Computed values

[harmonic transition-state theory on RPBE//rev-vdW-DF2] loss of a C atom from CNH2* to the Mo(110) surface, leaving NH2* + C*: decadic logarithm of the forward rate coefficient in s⁻¹ at 200 °C = 2.6, decadic logarithm of the forward rate coefficient in s⁻¹ at 300 °C = 4.5, decadic logarithm of the forward rate coefficient in s⁻¹ at 400 °C = 5.9, log10 of the site-normalized backward rate constant in s⁻¹ at unit coverages, 300 °C = -1.6
[harmonic transition-state theory on RPBE//rev-vdW-DF2] cyclo[CH2CH2CH2CHCH]* + * → cyclo[CH2CH2CHCHCH]* + H* over Ru(10-11): decadic logarithm of the forward rate coefficient in s⁻¹ at 200 °C = 9.3, decadic logarithm of the forward rate coefficient in s⁻¹ at 300 °C = 9.9, decadic logarithm of the forward rate coefficient in s⁻¹ at 400 °C = 10.3, log10 of the site-normalized backward rate constant in s⁻¹ at unit coverages, 300 °C = 7.7, log10 of the reaction probability per gas-surface collision at 300 °C = -3.4
[harmonic transition-state theory on r²SCAN+rVV10//rev-vdW-DF2] the reaction CH* → C* + H* on Si-terminated C54-TiSi2(111) (remark: the same calculation in rev-vdW-DF2 missed its lab check on barriers): decadic logarithm of the forward rate coefficient in s⁻¹ at 200 °C = 0.8, decadic logarithm of the forward rate coefficient in s⁻¹ at 300 °C = 3.0, decadic logarithm of the forward rate coefficient in s⁻¹ at 400 °C = 4.5
[harmonic transition-state theory on rev-vdW-DF2] the reaction Al(CH3CH(CH2)CH3)2* → Al(CH3CH(CH2)CH3)* + CH3CH(CH2)CH3* on Al-terminated θ-CuAl2(001) (remark: this method missed its lab check on barriers): decadic logarithm of the forward rate coefficient in s⁻¹ at 200 °C = 10.3, decadic logarithm of the forward rate coefficient in s⁻¹ at 300 °C = 10.7, decadic logarithm of the forward rate coefficient in s⁻¹ at 400 °C = 10.9, log10 of the site-normalized backward rate constant in s⁻¹ at unit coverages, 300 °C = 9.7
[harmonic transition-state theory on optB88-vdW//rev-vdW-DF2] reaction Hacac* → acac* + H* on Al/Rh-terminated RhAl(110), Hacac: acetylacetone (enol), acac: acetylacetonate (remark: the same calculation in rev-vdW-DF2 missed its lab check on barriers): decadic logarithm of the forward rate coefficient in s⁻¹ at 200 °C = 10.1, decadic logarithm of the forward rate coefficient in s⁻¹ at 300 °C = 10.7, decadic logarithm of the forward rate coefficient in s⁻¹ at 400 °C = 11.2, log10 of the site-normalized backward rate constant in s⁻¹ at unit coverages, 300 °C = 3.7, log10 of the reaction probability per gas-surface collision at 300 °C = 0.0
[harmonic transition-state theory on optB88-vdW//rev-vdW-DF2] elementary step Al(CH3CH(CH2)CH3)3Cl* + Ti(CH3)Cl2* → Al(CH3CH(CH2)CH3)2Cl* + Ti(CH3CH(CH2)CH3)(CH3)Cl2* on the Al termination of Al3Ti(110) (remark: the same calculation in rev-vdW-DF2 missed its lab check on barriers): lg(k_f/s⁻¹) at 200 °C, site-normalised, unit coverages = 0.9, lg(k_f/s⁻¹) at 300 °C, site-normalised, unit coverages = 2.8, lg(k_f/s⁻¹) at 400 °C, site-normalised, unit coverages = 4.0, log10 of the site-normalized backward rate constant in s⁻¹ at unit coverages, 300 °C = 0.2
[harmonic transition-state theory on optB88-vdW//rev-vdW-DF2] reaction Ir(MeCp)(chd)* → Ir(cyclo[CH2CHCHCHCHCH])(MeCp)* + H* on Ir(111) precovered with 5.0 O per nm², 1.61 nm² cell, chd: 1,3-cyclohexadiene (remark: the same calculation in rev-vdW-DF2 missed its lab check on clean surfaces' barriers; may be too fast, as any rise to the separated fragments isn't counted): decadic logarithm of the forward rate coefficient in s⁻¹ at 200 °C = 9.8, decadic logarithm of the forward rate coefficient in s⁻¹ at 300 °C = 10.4, decadic logarithm of the forward rate coefficient in s⁻¹ at 400 °C = 10.9
[harmonic transition-state theory on optB88-vdW//rev-vdW-DF2] reaction Hhfac* → hfac* + H* on Rh(111), Hhfac: hexafluoroacetylacetone (enol), hfac: hexafluoroacetylacetonate (remark: the same calculation in rev-vdW-DF2 missed its lab check on barriers): decadic logarithm of the forward rate coefficient in s⁻¹ at 200 °C = 5.5, decadic logarithm of the forward rate coefficient in s⁻¹ at 300 °C = 6.9, decadic logarithm of the forward rate coefficient in s⁻¹ at 400 °C = 7.9, log10 of the site-normalized backward rate constant in s⁻¹ at unit coverages, 300 °C = 5.0, log10 of the reaction probability per gas-surface collision at 300 °C = 0.0
[harmonic transition-state theory on r²SCAN+rVV10//rev-vdW-DF2] surface dissociation step CH2NH* + * → CH2N* + H* on Al/Sc-terminated Al3Sc(111) (remark: the same calculation in rev-vdW-DF2 missed its lab check on barriers): decadic logarithm of the forward rate coefficient in s⁻¹ at 200 °C = -1.4, decadic logarithm of the forward rate coefficient in s⁻¹ at 300 °C = 1.2, decadic logarithm of the forward rate coefficient in s⁻¹ at 400 °C = 3.0, log10 of the site-normalized backward rate constant in s⁻¹ at unit coverages, 300 °C = 0.9, log10 of the reaction probability per gas-surface collision at 300 °C = 0.0
[harmonic transition-state theory on rev-vdW-DF2] TaNI3* + H* → TaNI2* + HI* on the N-terminated ε-TaN(10-11) surface (remark: this method missed its lab check on barriers; the barrier may be too low, as DFT didn't follow the whole path; the saddle is mainly another motion than the bond's breaking): lg(k_f/s⁻¹) at 200 °C, site-normalised, unit coverages = -13.9, lg(k_f/s⁻¹) at 300 °C, site-normalised, unit coverages = -9.0, lg(k_f/s⁻¹) at 400 °C, site-normalised, unit coverages = -5.6, log10 of the site-normalized backward rate constant in s⁻¹ at unit coverages, 300 °C = 6.2
[harmonic transition-state theory on rev-vdW-DF2] SiF* + H* → HF* + Si* on the Si-terminated IrSi(011) surface (b < a < c) (remark: this method missed its lab check on barriers): lg(k_f/s⁻¹) at 200 °C, site-normalised, unit coverages = -5.2, lg(k_f/s⁻¹) at 300 °C, site-normalised, unit coverages = -2.1, lg(k_f/s⁻¹) at 400 °C, site-normalised, unit coverages = 0.1, log10 of the site-normalized backward rate constant in s⁻¹ at unit coverages, 300 °C = 9.7
[harmonic transition-state theory on r²SCAN+rVV10//rev-vdW-DF2] conversion of H2O* and O* into 2 OH* on NiAl(110) terminated by both aluminum and nickel (remark: the same calculation in rev-vdW-DF2 missed its lab check on barriers): lg(k_f/s⁻¹) at 200 °C, site-normalised, unit coverages = 10.0, lg(k_f/s⁻¹) at 300 °C, site-normalised, unit coverages = 10.3, lg(k_f/s⁻¹) at 400 °C, site-normalised, unit coverages = 10.6, log10 of the site-normalized backward rate constant in s⁻¹ at unit coverages, 300 °C = 8.8
[harmonic transition-state theory on RPBE//rev-vdW-DF2] surface dissociation step C2H5* + * → C2H4* + H* on Si/Ti-terminated Ti5Si3(0001) (remark: its magnetic state may differ from rev-vdW-DF2's; the program warned about an electronic state; the barrier may be too low, as DFT didn't follow the whole path): decadic logarithm of the forward rate coefficient in s⁻¹ at 200 °C = 4.8, decadic logarithm of the forward rate coefficient in s⁻¹ at 300 °C = 6.2, decadic logarithm of the forward rate coefficient in s⁻¹ at 400 °C = 7.2, log10 of the site-normalized backward rate constant in s⁻¹ at unit coverages, 300 °C = 0.2
[harmonic transition-state theory on r²SCAN+rVV10//rev-vdW-DF2] NiSi(010) surface step CH3CH2CH2CH2(ad) → CH3CH2CH2CH(ad) + H(ad) (Ni/Si-terminated, cell edges b < a < c) (remark: the same calculation in rev-vdW-DF2 missed its lab check on barriers): decadic logarithm of the forward rate coefficient in s⁻¹ at 200 °C = -1.3, decadic logarithm of the forward rate coefficient in s⁻¹ at 300 °C = 1.2, decadic logarithm of the forward rate coefficient in s⁻¹ at 400 °C = 3.0, log10 of the site-normalized backward rate constant in s⁻¹ at unit coverages, 300 °C = -0.6
[harmonic transition-state theory on RPBE//rev-vdW-DF2] elementary step CH2C(O)NC* + * → CH2CO* + CN* on Ni(111): decadic logarithm of the forward rate coefficient in s⁻¹ at 200 °C = 9.7, decadic logarithm of the forward rate coefficient in s⁻¹ at 300 °C = 10.5, decadic logarithm of the forward rate coefficient in s⁻¹ at 400 °C = 11.0, log10 of the site-normalized backward rate constant in s⁻¹ at unit coverages, 300 °C = 8.7
[harmonic transition-state theory on rev-vdW-DF2] Al(C2H5)3Cl(ads) → Al(C2H5)2Cl(ads) + C2H5(ads) on γ-TiAl(110) with Al termination (remark: this method missed its lab check on barriers; only an estimate, as no saddle converged): decadic logarithm of the forward rate coefficient in s⁻¹ at 200 °C = 8.6, decadic logarithm of the forward rate coefficient in s⁻¹ at 300 °C = 9.4, decadic logarithm of the forward rate coefficient in s⁻¹ at 400 °C = 10.0, log10 of the site-normalized backward rate constant in s⁻¹ at unit coverages, 300 °C = 5.7
[harmonic transition-state theory on rev-vdW-DF2] bond cleavage in SiIN(CH3)2* yielding N(CH3)2* and SiI* on a hexagonal MoSi2(10-11) surface terminated by Si atoms (remark: this method missed its lab check on barriers): decadic logarithm of the forward rate coefficient in s⁻¹ at 200 °C = 7.5, decadic logarithm of the forward rate coefficient in s⁻¹ at 300 °C = 8.6, decadic logarithm of the forward rate coefficient in s⁻¹ at 400 °C = 9.3, log10 of the site-normalized backward rate constant in s⁻¹ at unit coverages, 300 °C = 7.3
[harmonic transition-state theory on optB88-vdW//rev-vdW-DF2] the reaction (Cp)* → CHCHCHCHCH* on Si-terminated MnP-type RhSi(011) (axes b < a < c) (remark: the same calculation in rev-vdW-DF2 missed its lab check on barriers): decadic logarithm of the forward rate coefficient in s⁻¹ at 200 °C = -5.7, decadic logarithm of the forward rate coefficient in s⁻¹ at 300 °C = -2.5, decadic logarithm of the forward rate coefficient in s⁻¹ at 400 °C = -0.2, decadic logarithm of the backward rate coefficient in s⁻¹ at 300 °C = 3.0
[harmonic transition-state theory on optB88-vdW//rev-vdW-DF2] Al(N(CH3)2)2* + TaF5* → Al(N(CH3)2)2F* + TaF4* on the Al-terminated Al3Ta(110) surface (remark: the same calculation in rev-vdW-DF2 missed its lab check on barriers): lg(k_f/s⁻¹) at 200 °C, site-normalised, unit coverages = 11.7, lg(k_f/s⁻¹) at 300 °C, site-normalised, unit coverages = 11.9, lg(k_f/s⁻¹) at 400 °C, site-normalised, unit coverages = 12.0, log10 of the site-normalized backward rate constant in s⁻¹ at unit coverages, 300 °C = 4.0
[harmonic transition-state theory on r²SCAN+rVV10//rev-vdW-DF2] the reaction Hf(N(CH3)2)(NH3)* → Hf(HN(CH3)2)(NH2)* on Hf/N-terminated HfN(100) (remark: the same calculation in rev-vdW-DF2 missed its lab check on barriers; the program warned about an electronic state; further bonds break past the saddle): decadic logarithm of the forward rate coefficient in s⁻¹ at 200 °C = 2.6, decadic logarithm of the forward rate coefficient in s⁻¹ at 300 °C = 4.2, decadic logarithm of the forward rate coefficient in s⁻¹ at 400 °C = 5.4, decadic logarithm of the backward rate coefficient in s⁻¹ at 300 °C = 3.9
[harmonic transition-state theory on rev-vdW-DF2] W(OH)F4(a) → WF4(a) + OH(a) at the Si-terminated WSi2(112) surface, tetragonal polymorph (remark: this method missed its lab check on barriers): decadic logarithm of the forward rate coefficient in s⁻¹ at 200 °C = 11.1, decadic logarithm of the forward rate coefficient in s⁻¹ at 300 °C = 11.5, decadic logarithm of the forward rate coefficient in s⁻¹ at 400 °C = 11.8, log10 of the site-normalized backward rate constant in s⁻¹ at unit coverages, 300 °C = 8.4
[harmonic transition-state theory on RPBE//rev-vdW-DF2] surface decomposition of CHNH* to CNH* + H* on the Si termination of Mo3Si(110): decadic logarithm of the forward rate coefficient in s⁻¹ at 200 °C = 2.9, decadic logarithm of the forward rate coefficient in s⁻¹ at 300 °C = 4.8, decadic logarithm of the forward rate coefficient in s⁻¹ at 400 °C = 6.1, log10 of the site-normalized backward rate constant in s⁻¹ at unit coverages, 300 °C = 6.4
[harmonic transition-state theory on r²SCAN+rVV10//rev-vdW-DF2] surface decomposition of CH2C(CH)C(CH2)CH2* to CH2C(C)C(CH2)CH2* + H* on the Al termination of RuAl(100) (remark: the same calculation in rev-vdW-DF2 missed its lab check on barriers): decadic logarithm of the forward rate coefficient in s⁻¹ at 200 °C = 2.6, decadic logarithm of the forward rate coefficient in s⁻¹ at 300 °C = 4.5, decadic logarithm of the forward rate coefficient in s⁻¹ at 400 °C = 5.9, log10 of the site-normalized backward rate constant in s⁻¹ at unit coverages, 300 °C = 8.4
[harmonic transition-state theory on optB88-vdW//rev-vdW-DF2] elementary step CH2CNC* + * → CH2C* + CN* on Co(0001) (remark: the same calculation in rev-vdW-DF2 missed its lab check on barriers): decadic logarithm of the forward rate coefficient in s⁻¹ at 200 °C = 10.6, decadic logarithm of the forward rate coefficient in s⁻¹ at 300 °C = 11.2, decadic logarithm of the forward rate coefficient in s⁻¹ at 400 °C = 11.6, log10 of the site-normalized backward rate constant in s⁻¹ at unit coverages, 300 °C = 3.1